Computed values

PdAu14In in Amm2 | r²SCAN | states at the Fermi level: 0.29 per eV per atom
Fe3Rh in Fm-3m | r²SCAN | states at the Fermi level: 0.28 per eV per atom
orthorhombic Ga₃PdBa in Cmcm, orthorhombic | r²SCAN | states at the Fermi level: 0.34 per eV per atom
La2NiPd3Al4 in P-4m2 | r²SCAN | states at the Fermi level: 0.71 per eV per atom
orthorhombic ScLa₅ in Cmmm, orthorhombic | r²SCAN | states at the Fermi level: 1.16 per eV per atom
orthorhombic CuHf₂Si₄ in Cmcm, orthorhombic | r²SCAN | states at the Fermi level: 0.25 per eV per atom
tetragonal Cu₂RuSc₃ in P4/mmm, tetragonal | r²SCAN | states at the Fermi level: 0.60 per eV per atom
monoclinic IrMo₃Ta₆ in P2₁/m, monoclinic | r²SCAN | states at the Fermi level: 0.51 per eV per atom
hexagonal Zn₃AuPtRhZr₃ in P6̄, hexagonal | r²SCAN | states at the Fermi level: 0.49 per eV per atom
Y3AlN in Pm-3m | r²SCAN | states at the Fermi level: 0.40 per eV per atom
monoclinic InAg₂Se₃ in Cc, monoclinic | r2SCAN+rVV10 | states at the Fermi level: 0.52 per eV per atom
La2Pd5Ag in I4/mmm | r²SCAN | states at the Fermi level: 0.15 per eV per atom
orthorhombic Sn₄CuBa in Cmcm, orthorhombic | r²SCAN | states at the Fermi level: 0.41 per eV per atom
trigonal Zn₈Sc₃Y in P3m1, trigonal | r²SCAN | states at the Fermi level: 0.71 per eV per atom
orthorhombic Zn₂RhSc₆ in Immm, orthorhombic | r²SCAN | states at the Fermi level: 0.73 per eV per atom
tetragonal Al₂CuPt₂NiTi₂ in P4̄m2, tetragonal | r²SCAN | states at the Fermi level: 0.54 per eV per atom